{"formula": "MgY8S4", "sg": "I4/m", "case": "(101) surface, 7.3 Å film", "xc": "SOGGA", "work function [eV]": 3.05}
{"formula": "LaPdIn2(001) slab", "sg": "Cmcm", "case": "7.5 Å film", "xc": "mBEEF", "remark": "doubtful: it includes the strain energy of another functional's geometry", "surface energy [J/m2]": 1.05}
{"formula": "CrAlF6(11-20) slab", "sg": "R-3", "case": "12.4 Å film", "xc": "HSE06", "computed band gap [eV]": 4.45}
{"formula": "CdSbSe2I", "sg": "C2/m", "case": "point defect Va_I (q = 0), 30-atom cell", "xc": "HSE06", "computed widest gap near the Fermi level [eV]": 1.617, "computed gap between filled and empty levels [eV]": 0.000}